formula & space group & case & functional & formation energy from the elements [eV per atom] & experiment \\
\hline
ReB2-type MnB₂ & - & - & DFT-r2SCAN & -0.2 & MnB2 (P6/mmm): formation enthalpy -94.14 kJ/mol (298 K) \\
Nb₄YN₃ & R3̄m, rhombohedral & - & DFT-r2SCAN & -1.1 & - \\
NbPbSe₂ & P6̄m2, hexagonal & - & DFT-r2SCAN & -0.8 & - \\
FeCl₂F & Cc, monoclinic & - & r²SCAN+U+rVV10 & -1.5 & - \\
MnAuF6 & P-1 & - & r²SCAN+U & -1.9 & - \\
Pr2AlCrO6 & R-3 & - & DFT-r2SCAN & -3.3 & - \\
ThSc₂SrO₆ & I4̄2m, tetragonal & - & DFT-r2SCAN & -3.7 & - \\
Fe₅Li₄Rb₁₀O₂₀ & Cmc2₁, orthorhombic & - & r²SCAN+U & -1.5 & - \\
BaK₂SbH & P4/mmm, tetragonal & - & HSEsol & -0.6 & - \\
IrCoFe₂ & Fm3̄m, cubic & - & r²SCAN+rVV10 & -0.2 & - \\
BaMn4SiSb2 & P4/mmm & - & DFT-r2SCAN & -0.5 & - \\
NiSr₂TeO₆ & I4/m, tetragonal & - & r²SCAN+U & -2.2 & - \\
P₄TeS₄ & P2₁, monoclinic & - & r²SCAN+D4 & -0.1 & - \\
Sr₂SeCl₂ & P3̄m1, trigonal & - & r²SCAN+rVV10 & -2.7 & - \\
Ce2Mn2Cu9Zn6 & R-3m & - & DFT-PBE & -0.1 & - \\
Cm₃O₃(BO₃) & C2/m, monoclinic & - & r²SCAN+rVV10 & -3.4 & - \\
LiLaS2 & Pmmn & - & DFT-HSE06 & -2.1 & - \\
Fe₄ZrMg & F4̄3m, cubic & - & DFT-r2SCAN & 0.0 & - \\
Ga₂Pr₃Ca & P3̄m1, trigonal & - & DFT-r2SCAN & -0.5 & - \\
Ta₃Si₂B₄ & Immm, orthorhombic & spin polarisation off & DFT-PBE & -0.6 & - \\
TaCsTe₃ & P6₃/mmc, hexagonal & - & HSEsol & -0.7 & - \\
CdKBr₃ & R3c, rhombohedral & - & DFT-r2SCAN & -1.4 & - \\
NbBeB & P-6m2 & - & DFT-r2SCAN & -0.7 & - \\
KH2PO4 & Cc & - & r²SCAN+rVV10 & -2.0 & KH2PO4 (I-42d): formation enthalpy -1568.3 kJ/mol (298 K) \\